First-principles data

As at the O position in corundum-type gallium sesquioxide was studied in r2SCAN with HSE06 band edges (remark: a further charge may be stable; this method missed its lab check), where its highest stable charge equals 5 e and its lowest stable charge equals -1 e. Within r2SCAN on r2SCAN+rVV10 geometries, a surface Si atom (bonded to H, Si and Ge, and to Cl of the adsorbate; level with the adsorbate-free surface's top heavy atom) beside reacted GeCl4 (split into Cl3Ge (on Ge) and Cl (on Si)) on Si0.5Ge0.5(100)-(2×1), with one H on each dimer atom (coverage 0.82 per nm²) (remark: one random arrangement of the alloy; other products may be lower) is found to have a Bader charge of Si (ground state) of 1.36 e and a Bader charge of Si (with the core hole, counting its charge) of 0.43 e. Within DD-PBE0 on HSE06 geometries, an Ir interstitial in low quartz (silicon(IV) oxide) (charge +1, spin 1, about C2 symmetry, nucleus: Si with 4 O at 1.59 to 1.67 Å, 2.87 Å from the atom with the most spin, mean of 2 alike) is found to have a net spin on the atom (in its Voronoi cell) of -0.001 electrons. SiHCl2 adsorbed on the Si/Ti termination of Ti5Si3(0001) was studied in r2SCAN+rVV10//rev-vdW-DF2 (remark: the same calculation in rev-vdW-DF2 missed its lab check; run without spin, with rev-vdW-DF2's change with spin added; the program warned about an electronic state; some starts fell apart, so it may be short-lived), where its formation energy (against HCl(g), SiH4(g) and H2(g)) equals -4.31 eV. Within HSE06 hybrid DFT, a defect pair of N at the O position and F at the O position in wurtzite zinc monoxide (space group P6_3mc, hexagonal) (charge +1, spin 1/2, about Cs symmetry, nucleus: F with 4 Zn at 2.15 to 2.24 Å, part of the defect, 3.21 Å from the atom with the most spin) (remark: in a test radical the isotropic part was over 25% off the all-electron value) is found to have an isotropic ¹⁹F hyperfine coupling a of -12.7 MHz and an axial ¹⁹F hyperfine coupling b (A∥ = a + 2b) of 0.43 MHz. Within PBEsol on rescaled r2SCAN geometries, a freestanding 1.18-nm-thick (001)-oriented thin film of tetragonal niobium monoarsenide (NbAs) (space group I4_1md, tetragonal) (8-atomic-layer asymmetric slab, ordered F adsorption on the Nb-terminated top side at 8.3 × 10¹⁴ atoms/cm², 300 K, conduction along the low-conductance in-plane <100> axis) (remark: not checked against measurements) is found to have a ballistic conductance per width (Fermi level shifted by -0.2 eV) of 4.88 G₀/nm, a ballistic conductance per width (Fermi level shifted by -0.1 eV) of 4.20 G₀/nm, a ballistic conductance per width (Fermi level shifted by +0.1 eV) of 3.00 G₀/nm and a ballistic conductance per width (Fermi level shifted by +0.2 eV) of 2.05 G₀/nm. A defect pair of Ta at the Hf position and C at the O position in baddeleyite-type hafnium(IV) oxide (charge +3, at a 3-fold site of O, C1 symmetry, local vibrational mode: the only one, mainly a stretch of Ta-C) was studied in HSE06 at r2SCAN's lattice (remark: its lab check passed, but had no case like this; the structure may be metastable in r2SCAN), where its harmonic wavenumber equals 951 cm-1. Within r2SCAN + defect scattering theory, Ti at the Ni position in cubic nickel monoaluminide (NiAl) (space group Pm-3m, cubic) (remark: not checked against measurements; it's magnetic in only some functionals) is found to have a residual resistivity in the dilute limit of 16.0 μΩ cm per at.%. An O atom (bonded to 2 In, 1 Ga and 1 Zn; 3.44 Å from the defect) at interstitial H (charge +1; as a hydroxyl; nearest metals In at 2.6 Å, In at 2.7 Å, Zn at 2.9 Å, In at 3.2 Å and In at 3.3 Å) in amorphous In-Ga-Zn oxide (In:Ga:Zn = 4:2:3) was studied in HSE06 on r2SCAN geometries (remark: such values missed their lab check; a learned potential made the glass; the sign means little, as η is near 1), where its quadrupole coupling C_Q of ¹⁷O equals -2.08 MHz. Within HISS, an O vacancy near the interface of amorphous HfO2 on amorphous In3GaZn2O8 (6.6 Å into the amorphous In3GaZn2O8 from interface 2, at a site bonded to 1 Ga + 1 In + 1 Zn) (remark: one site in one model; a metastable level in HSE06; the defect moves or rebonds away from this site; a nearby site is lower; a lower state of another sort isn't counted; the same calculation in HSE06 missed its lab check) is found to have a transition level above valence band of amorphous In3GaZn2O8 (+1/0) of 1.59 eV. TaCl3* + NH* formation from Ta(NH)Cl3* on the (10-11) plane of ε-TaN with a terminating N layer was studied in optB88-vdW//rev-vdW-DF2 (remark: the same calculation in rev-vdW-DF2 missed its lab check; the saddle has no imaginary mode on a rigid slab; the barrier may be too low, as DFT didn't follow the whole path), where its activation barrier from the adsorbed reactant equals 0.66 eV. an isolated pair of neutral He and Cu atoms (lowest electronic state found) was studied in scalar-relativistic r2SCAN, where its highest occupied orbital energy (0.6 Å apart) equals -3.62 eV, its highest occupied orbital energy (0.7 Å apart) equals -3.71 eV, its highest occupied orbital energy (0.8 Å apart) equals -3.80 eV, its highest occupied orbital energy (0.9 Å apart) equals -3.88 eV, its highest occupied orbital energy (1 Å apart) equals -3.95 eV and its highest occupied orbital energy (1.1 Å apart) equals -4.04 eV. Within DD-r2SCAN, Ru at the Ga position in alpha-gallium mononitride (net spin moment: 3 μB for charge 0, 4 μB for charge -1, metastable defect configuration for charge 0) (remark: a lower electronic state was found; the spin is unsure; the carrier changes its orbital on the way; from an extrapolated curve; such barriers missed their lab check, and real ones can be far lower) is found to have a classical capture barrier from the configuration-coordinate curves (electron capture at charge 0) of 0.00 eV. A Cl atom (in CH3Cl2Si; bonded to Si) of reacted SiMeCl3 (split into CH3Cl2Si (on Ir and O) and Cl (on Ir)) on (2×2) phase of fcc-site O on Ir(111) at 1/4 ML coverage (surface coverage 0.98 nm⁻²) was studied in r2SCAN on r2SCAN+rVV10 geometries (remark: other products may be lower), where its Bader charge of Cl (ground state) equals -0.75 e, its Bader charge of Cl (with the core hole, counting its charge) equals -0.02 e and its adsorbate's gain of Bader electrons with the core hole (which overstates the charge transfer) equals 0.45. Within DFT (PBEsol), interstitial O in a stack of orthorhombic Hf0.5Zr0.5O2 between TiN(111) electrodes (distance to the outermost electrode plane 1.4 Å, interface 1, sheet density 6.3×10¹³ cm⁻²) (remark: one site in one model; not checked against measurements) is found to have a formation energy at the electrode's Fermi level (against O2 molecules) of -5.49 eV. The reaction N-H* + MoF6 → N-MoF5* + HF on AlN(0001) with 3/4 ML NH2 and 1/4 ML NH3 on the top-layer Al atoms (1.00 nm² surface unit cell, gas-phase pressure of 10 Pa) was studied in transition-state theory on r2SCAN+rVV10 (remark: this method missed its lab check on sticking probabilities; a lower path may exist; a proton moves first, over the path's highest saddle; includes a surface proton's move; other bonds change too; the polar slab has an unscreened field), where its log10 of the net rate per site in s⁻¹, ignoring competing reactions (150 °C) equals -0.1, its log10 of the net rate per site in s⁻¹, ignoring competing reactions (250 °C) equals -0.3, its log10 of the net rate per site in s⁻¹, ignoring competing reactions (350 °C) equals -0.3 and its log10 of the net rate per site in s⁻¹, ignoring competing reactions (450 °C) equals -0.4. a single Ni adatom on Si(111), with one CH3 on each top Si atom (unreacted with the surface) was studied in rev-vdW-DF2 (remark: the same calculation in r2SCAN+rVV10 missed its lab check; an atom lies within the surface; the program warned about an electronic state), where its binding energy against the free atom (positive if bound) equals 4.07 eV. Within ωB97X-D3(BJ), the gas-phase oxygen transfer Co(CO)3 + N2O → CoO(CO)3 + N2 (remark: spin-contaminated) is found to have a transition-state entropy at 298 K and 1 bar (relative to the separated reactants, doublet path, step 1 of 2) of -120.8 J/(mol K) and a zero-point contribution to the transition-state enthalpy (relative to the separated reactants, doublet path, step 1 of 2) of -8.6 kJ/mol. the reaction Rh(EtCp)(chd)* + O* → Rh(cyclo[C(CHCH3)CHCHCHCH])(chd)* + OH* on Rh(211) (chd: 1,3-cyclohexadiene) was studied in harmonic transition-state theory on optB88-vdW//rev-vdW-DF2 (remark: the same calculation in rev-vdW-DF2 missed its lab check on barriers), where its log10 of the forward rate constant in s⁻¹ (200 °C, per site at unit coverages) equals -12.1, its log10 of the forward rate constant in s⁻¹ (300 °C, per site at unit coverages) equals -7.6, its log10 of the forward rate constant in s⁻¹ (400 °C, per site at unit coverages) equals -4.4 and its log10 of the backward rate constant in s⁻¹ (300 °C, per site at unit coverages) equals -20.0. interstitial H near the interface of Si4O5N2 on Si(001) (0.4 Å into the Si from interface 2, bonded to 1 Si at charge +1, bonded to 1 Si at charge -1) was studied in TASK (remark: one site in one model; shallow levels aren't counted), where its stable charge with the Fermi level at the VBM of Si equals 1 e and its stable charge with the Fermi level at the CBM of Si equals -1 e. Within transition-state theory on r2SCAN+rVV10, the reaction [CH3O3S]* + MoCl5 → Cl* + [CH3O3S]MoCl4* at a full inhibitor layer of methanesulfonic acid (bound by MeSO3H → CH3SO3* + ½ H2; 6.1 per nm²), less one molecule per cell, on clean (110) facet of W (1.48 nm² surface unit cell, gas-phase pressure of 10 Pa) (remark: not checked against measurements; the product can fall back, so it assumes a further step that takes 1 s; the reference layer relaxed to a lower form; with estimated vibrations) is found to have a log10 of the net rate per site in s⁻¹, ignoring competing reactions (250 °C) of -15.8, a log10 of the net rate per site in s⁻¹, ignoring competing reactions (400 °C) of -12.1 and a log10 of the net rate per site in s⁻¹, ignoring competing reactions (550 °C) of -10.4. B interstitial migration in cubic rhodium aluminide (RhAl) (space group Pm-3m, cubic) was studied in RPBE + harmonic transition-state theory on rescaled r2SCAN geometries and vibrations (remark: not checked against measurements; most of the impurity would be trapped at vacancies, so a measured diffusivity would be lower), where its log10 of the diffusivity in m²/s (100 °C) equals -14.4, its log10 of the diffusivity in m²/s (400 °C) equals -10.8, its log10 of the diffusivity in m²/s (800 °C) equals -9.2, its activation energy of diffusion (Arrhenius slope at 400 °C) equals 0.59 eV and its log10 of the diffusion prefactor D0 in m²/s (400 °C) equals -6.4. The reaction O-H* + TiCl4 → O-TiCl3* + HCl at a full inhibitor layer of bis(dimethylamino)dimethylsilane (bound by SiMe2(NMe2)2 + H* → SiC4H12N* + C2H7N; 2.0 per nm²), less one molecule per cell, on amorphous TiO2 with 4.1×10¹⁴ OH/cm² (supercell area of 1.46 nm²) was studied in optB88-vdW//r2SCAN+rVV10 (remark: not checked against measurements; one patch of a glass that a learned potential made), where its transition-state energy (relative to the separated reactants) equals -0.58 eV, its activation barrier (from the adsorbed state) equals 0.50 eV, its shift of the transition-state energy by the inhibitor (inhibited less uninhibited surface, each at its best site) equals 0.41 eV, its reaction energy (from the separated reactants to the adsorbed products) equals -1.10 eV and its reaction energy (from the separated reactants to the separated products) equals -0.59 eV. Within r2SCAN meta-GGA, a C interstitial in orthorhombic HfAl (space group Cmcm, orthorhombic) is found to have a relaxation volume (192-site supercell) of 3.4 Å³ and a distance from the defect atom to the nearest Al atom of 2.08 Å.